{"formula": "Sc4Ta2Ge3C3", "sg": "C2/c", "xc": "r²SCAN", "Fermi-level DOS projected onto Sc 3d orbitals (per eV per Sc atom)": 0.43, "Fermi-level DOS projected onto Ta 5d orbitals (per eV per Ta atom)": 0.62, "Fermi-level DOS projected onto Ge 4s orbitals (per eV per Ge atom)": 0.011, "Fermi-level DOS projected onto Ge 4p orbitals (per eV per Ge atom)": 0.16, "Fermi-level DOS projected onto C 2p orbitals (per eV per C atom)": 0.079}